Calculated properties

PBE gives CoPt3GeSi3 (Pm) a DOS near EF (about ±0.2 eV) of 0.304 states/eV per atom. r2SCAN+rVV10 predicts that Re2AgAl (P4/mmm) has a DOS near EF (about ±0.2 eV) of 0.898 states/eV per atom and an avg. Fermi velocity vF of 4.226 10⁵ m/s. optB88-vdW predicts that vanadium disilicide (I4/mmm) has a DOS near EF (about ±0.2 eV) of 0.410 states/eV per atom. PBE predicts that indium(I) oxide (Pn-3m) has a DOS near EF (about ±0.2 eV) of 0.494 states/eV per atom. TPSS gives B2 TaRu a DOS near EF (about ±0.2 eV) of 1.492 states/eV per atom and an avg. Fermi velocity vF of 3.327 10⁵ m/s. r2SCAN predicts that NiAs-type SnCu (P63/mmc) has a DOS near EF (about ±0.2 eV) of 0.299 states/eV per atom and an avg. Fermi velocity vF of 11.73 10⁵ m/s. PBEsol predicts that TiHf2Si6 (C222) (on the lattice of TiTa2Si6) has a DOS near EF (about ±0.2 eV) of 0.365 states/eV per atom. r2SCAN predicts that Mo6BC3 (Amm2) has a DOS near EF (about ±0.2 eV) of 0.540 states/eV per atom. PBE predicts that MoRh (R-3m) has a DOS near EF (about ±0.2 eV) of 0.944 states/eV per atom and an avg. Fermi velocity vF of 5.798 10⁵ m/s. PBEsol gives Y2FeCo3B4 (C222) (+1.2% uniaxial deformation along [001]) a DOS near EF (about ±0.2 eV) of 0.409 states/eV per atom, an E_strained − E_unstrained of 1.656 meV atom⁻¹ and a tension-positive uniaxial stress of 4.056 GPa. PBE predicts that ZrVN2 (P-3m1) (-4.5% biaxial strain in the (0001) plane, other dimensions held) has a DOS near EF (about ±0.2 eV) of 0.576 states/eV per atom and an avg. Fermi velocity vF of 3.720 10⁵ m/s. PBEsol predicts that ordered CdS0.5Te0.5 (P4/mmm) has a DOS near EF (about ±0.2 eV) of 0.221 states/eV per atom and an avg. Fermi velocity vF of 5.469 10⁵ m/s.